alpha-Al₂O₃ (space group R-3c), Ca_Al–Hᵢ center, charge +2, spin 1, about C1 symmetry, nucleus: H with 1 O at 0.99 Å, part of the defect, 6.44 Å from the atom with the most spin | PBEsol on HSE06 geometries | isotropic ¹H hyperfine coupling a: 0.17 MHz | axial ¹H hyperfine coupling b (A∥ = a + 2b): 0.48 MHz | net spin on the atom (in its Voronoi cell): 0.000 electrons
quartz-type GeO₂, Y_Ge–Hᵢ center, charge +1, spin 1/2, about C1 symmetry, nucleus: H with 1 O at 0.99 Å, part of the defect, 2.55 Å from the atom with the most spin | HSE (remark: a lower, rearranged state exists) | isotropic ¹H hyperfine coupling a: 0.09 MHz | axial ¹H hyperfine coupling b (A∥ = a + 2b): 4.14 MHz | net spin on the atom (in its Voronoi cell): -0.001 electrons
BN (space group F-43m), C_B–Hᵢ center, charge +1, spin 1/2, about C3v symmetry, nucleus: H with 1 N at 1.04 Å and 1 C at 1.27 Å, part of the defect, 1.27 Å from the atom with the most spin | PBEsol on HSE06 geometries | isotropic ¹H hyperfine coupling a: -33.5 MHz | axial ¹H hyperfine coupling b (A∥ = a + 2b): 64.8 MHz | net spin on the atom (in its Voronoi cell): 0.110 electrons
zircon (ZrSiO₄), Hᵢ–Hᵢ center, charge +1, spin 1/2, about C1 symmetry, nucleus: H with 1 O at 0.99 Å, part of the defect, 2.6 Å from the atom with the most spin | PBEsol on HSE06 geometries (remark: this charge is never the stable one) | isotropic ¹H hyperfine coupling a: 13.9 MHz | axial ¹H hyperfine coupling b (A∥ = a + 2b): 2.83 MHz | net spin on the atom (in its Voronoi cell): 0.015 electrons
GaP, Cd_Ga–Hᵢ center, charge -1, spin 1/2, about C3v symmetry, nucleus: H with 1 P at 1.51 Å, part of the defect and with the most spin | DD-PBE0 on HSE06 geometries (remark: this charge is never the stable one) | isotropic ¹H hyperfine coupling a: 289 MHz | axial ¹H hyperfine coupling b (A∥ = a + 2b): 1.07 MHz | net spin on the atom (in its Voronoi cell): 0.167 electrons
ferroelectric orthorhombic HfO₂, N_O–Hᵢ center, charge -1, spin 1/2, on the O site with 3 Hf at a mean 2.10 Å, about C1 symmetry, nucleus: H with 1 N at 1.02 Å and 2 Hf at 2.37 to 2.41 Å, part of the defect, 2.76 Å from the atom with the most spin | DD-PBE0 on HSE06 geometries (remark: this charge is never the stable one; the electron may be partly the host's own) | isotropic ¹H hyperfine coupling a: 1.22 MHz | axial ¹H hyperfine coupling b (A∥ = a + 2b): 1.41 MHz | net spin on the atom (in its Voronoi cell): 0.005 electrons
MgO (space group Fm-3m), N on O's site next to interstitial H, charge -1, spin 1/2, about Cs symmetry, nucleus: H with 4 Mg at 1.85 to 1.88 Å and 4 O at 1.91 to 1.98 Å, part of the defect and with the most spin | DD-PBE0 on HSE06 geometries (remark: this charge is never the stable one) | isotropic ¹H hyperfine coupling a: 1245 MHz | axial ¹H hyperfine coupling b (A∥ = a + 2b): 1.75 MHz | net spin on the atom (in its Voronoi cell): 0.521 electrons
bixbyite Y₂O₃, Hf_Y–Hᵢ center, charge -1, spin 1/2, on the Y site with 6 O at a mean 2.28 Å, about C1 symmetry, nucleus: H with 4 Y at 2.28 to 2.37 Å and 5 O at 2.54 to 2.61 Å, part of the defect, 4.23 Å from the atom with the most spin | PBEsol on HSE06 geometries | isotropic ¹H hyperfine coupling a: 0.46 MHz | axial ¹H hyperfine coupling b (A∥ = a + 2b): 0.37 MHz | net spin on the atom (in its Voronoi cell): 0.000 electrons
InP, V_In–Hᵢ center, charge -1, spin 1/2, about Cs symmetry, nucleus: H with 1 P at 1.42 Å, part of the defect, 3.41 Å from the atom with the most spin | r2SCAN on HSE06 geometries | isotropic ¹H hyperfine coupling a: 0.99 MHz | axial ¹H hyperfine coupling b (A∥ = a + 2b): 1.82 MHz | net spin on the atom (in its Voronoi cell): 0.011 electrons